With HISS, we obtain for cubic Bi12SnO20 [#197] an atomic volume of 16.2 Å³ per atom.
Calculations on orthorhombic TiGaSi [#63] with DFT-r2SCAN yield an E_form of -0.52 eV atom⁻¹.
Calculations on orthorhombic Co4HfNbSi4 [#65] (+0.8% uniaxial strain along [100]) with HSE12s yield a calculated E_g of 0.00 eV.
With vdW-DF3-opt2, we obtain for tialite (Al2TiO5) (+2% uniaxial strain along [001]) a calculated E_g of 3.08 eV.
With DFT-HSE06, we obtain for fluorite-type PtSn2 (remark: doubtful) a density of states within about 0.4 eV of the Fermi energy of 0.258 states/eV per atom.
With DFT-PBEsol, we obtain for K2NaH2F [Cm] a static dielectric constant ε_0 of 21.3.
Calculations on cubic Cs2LiBiCl6 [#225] with SevenNet-0+D3(BJ) (machine-learned potential) yield an atomic volume of 29.5 Å³ per atom.
Calculations on rhombohedral LaLuP2 [#166] with DFT-HSE06 (remark: doubtful: it includes the strain energy of another functional's geometry) yield an E_form of -1.75 eV atom⁻¹.
Calculations on monoclinic BaMg2Pb3S6 [#12] with MACE-MPA-0+D3(BJ) (machine-learned potential) yield a VRH shear modulus G of 28.19 GPa, a Hill-averaged Young's modulus of 72.03 GPa, a Poisson's ratio (Voigt–Reuss–Hill average) of 0.278, an isotropic aggregate V_P of 3.986 km/s, a v_t (polycrystal) of 2.212 km/s and an elastic Debye temperature θ_D of 254.2 K.
Calculations on Al5As2Sb3 [I-4m2] (-2% biaxial strain in the (001) plane) with DFT-r2SCAN yield an a-axis lattice constant of 4.147 angstrom, a lattice parameter c of 30.44 angstrom, a calculated density of 4.124 g cm⁻³, a mean nearest-neighbour distance of 2.546 angstrom, a shortest bond length from As to its first coordination sphere of 2.492 angstrom and a largest As–ligand distance in the first coordination shell of 2.492 angstrom.
With sX-LDA, we obtain for trigonal SnHfSSe3 [#156] a calculated E_g of 0.64 eV.
Calculations on monoclinic Na3Ag2AuF6 [#12] (+1.6% biaxial strain in the (001) plane, other dimensions held) with DFT-r2SCAN yield a wavenumber of the lowest-lying optical phonon at the Brillouin zone centre (negative if imaginary) of 34.59 cm^-1, an average ε_∞ of 3.123 and a polarization-averaged long-wavelength refractive index of 1.767.